Computed values

RPBE run on C at the Σ5 (001) twist boundary in face-centred cubic Ir, solute concentration at the boundary of 1 atom/0.74 nm² (remark: the same calculation in r2SCAN missed its lab check) finished: segregation energy from interstitial solution in bulk iridium to the energetically most favourable site (negative if bound) = -0.96 eV